## Cs2ZnSn3Se8 in P2_12_12_1, geometry: r2SCAN-rVV10
r2SCAN0 results
computed minimum direct band gap: 2.88 eV
experiment: band gap = 2.12 eV (orthorhombic)

## tetragonal CsAuCl3 perovskite, geometry: r2SCAN-rVV10
r2SCAN0 results
computed minimum direct band gap: 1.66 eV

## LiBaB9O15 in R-3c, at the r²SCAN equilibrium geometry
PBEsol-1/2 results
computed minimum direct band gap: 9.02 eV

## zircon-type ErVO4
HSEsol results
remark: 4f levels left out
computed minimum direct band gap: 4.57 eV

## xenotime YPO4 in I4_1/amd
MS2 results
computed minimum direct band gap: 6.61 eV
experiment: band gap = 8.1 eV

## antifluorite Na2Se in Fm-3m
r2SCAN+D3 results
computed minimum direct band gap: 2.75 eV

## MgAl2O4 spinel, at the r²SCAN equilibrium geometry
DD-r2SCANH results
computed minimum direct band gap: 9.30 eV

## orthorhombic ZnSb in Pbca, at the r²SCAN equilibrium geometry
B3LYP results
computed minimum direct band gap: 1.12 eV